Calculations on the (001) surface plane of MgZrSb (space group I4/mmm) (22.1 Å film) with r²SCAN yield a mean distance to the nearest neighbour of 2.986 Å, a distance between the film's outermost nuclei of 19.39 Å and a shortest distance between two atoms of 2.885 Å.